According to r²SCAN+U, Bi2MnO8Ru [Cmmm] (at 600 kelvin) has a heat-carrier mean free path (median) of 12 nm, a thermal-conductivity-weighted median phonon group velocity of 3.0 km s⁻¹ and a median lifetime of heat-carrying phonons of 3.9 ps. At the DFT-r2SCAN level, double perovskite LiO6OsSm2 (at 600 kelvin) shows a heat-carrier mean free path (median) of 16 nm, a thermal-conductivity-weighted median phonon group velocity of 2.5 km s⁻¹ and a median lifetime of heat-carrying phonons of 4.8 ps. At the r²SCAN+rVV10 level, ditin trioxide [R-3] (at 300 kelvin) shows a heat-carrier mean free path (median) of 190 nm, a thermal-conductivity-weighted median phonon group velocity of 2.9 km s⁻¹ and a median lifetime of heat-carrying phonons of 62 ps. At the r²SCAN+rVV10 level, LaRbS2 [R-3m] (at 600 kelvin) shows a heat-carrier mean free path (median) of 11 nm, a thermal-conductivity-weighted median phonon group velocity of 2.1 km s⁻¹ and a median lifetime of heat-carrying phonons of 5.2 ps.